Calculated properties

## monoclinic zirconium oxide [P2₁/c], (Ti(Zr)–Ca(Zr)) defect complex, charge -1, spin 1/2, about C1 symmetry, nucleus: Zr with 7 O at 1.99 to 2.35 Å, 2.19 Å from the atom with the most spin
DD-PBE0 on HSE06 geometries results
remark: this charge is never the stable one
⁹¹Zr quadrupole coupling constant C_Q: -39.7 MHz
atomic spin population (Voronoi partitioning): -0.015 electrons